NbTi5C6 in P2/m, O on the C site (site 2 of 4), substituted fraction x = 1/24
functional: r2SCAN-L
density of states within about 0.4 eV of the Fermi level: 0.240 states/eV per atom

La4NP2Bi in Cmcm
functional: GGA-PBEsol
density of states within about 0.4 eV of the Fermi level: 0.252 states/eV per atom

Co5Ag3 in P3m1, Au on the Ag site (site 2 of 3), dopant: Au, 16.7%
functional: HSE06 hybrid DFT
remark: doubtful: the cells may be in different spin or electronic states, so their differences needn't come from the stated change
density of states within about 0.4 eV of the Fermi level: 0.309 states/eV per atom
spin polarisation near the Fermi level: -26.54 %
net spin moment of the cell: 20.6 μB
largest spin moment on one atom: 2.288 μB

HfFe6Zn6 in C2/m, neutral vacant Fe site (site 2 of 2), simulation box of 26 atoms
functional: r2SCAN meta-GGA
density of states within about 0.4 eV of the Fermi level: 0.605 states/eV per atom
spin polarisation near the Fermi level: -31.14 %
net spin moment of the cell: 25.79 μB
largest spin moment on one atom: 2.771 μB

hexagonal trinickel nitride
functional: HSE06 hybrid DFT
density of states within about 0.4 eV of the Fermi level: 0.372 states/eV per atom

Zr5CoPb3 in P63/mcm, Al substituting for Co, 1 in 4
functional: r2SCAN+rVV10
density of states within about 0.4 eV of the Fermi level: 0.773 states/eV per atom

ordered Hf0.5Ti0.5Se1.5Te0.5 in P3m1, Bi on the Te site, substituted fraction x = 1/4
functional: rVV10
density of states within about 0.4 eV of the Fermi level: 0.469 states/eV per atom

Ti6ZnTe2 in P-62m
functional: MN15-L
density of states within about 0.4 eV of the Fermi level: 0.740 states/eV per atom